First-principles data

Within PBE, Ti2TaNbRu4 in P4/mmm (+2.4% biaxial strain in the (001) plane) is found to have a volume of 15.5 Å³ per atom.

orthorhombic Li2NaO2Rb in Pmn21 (uniaxial [001] strain of -1.2%) was studied in PBEsol, where its longest distance from Na to its first shell of neighbours equals 2.518 Å and its mean transverse strain equals 0.089 %.

InCoO3 in Pm-3m was studied in SevenNet-l3i5 (machine-learned potential), where its longitudinal speed of sound in a polycrystal equals 6.843 km/s, its transverse speed of sound in a polycrystal equals 2.860 km/s and its elastic Debye temperature equals 444.0 K.

orthorhombic Pd3Si3VZr2 in Amm2 was studied in PBE, where its formation energy equals -0.80 eV per atom.